DFT results

ordered K0.25Na0.75F (Pm-3m)
functional: WC
remark: doubtful: it includes the strain energy of another functional's geometry
mixing energy relative to NaF and KF in the Fm-3m structure: 63.24 meV atom⁻¹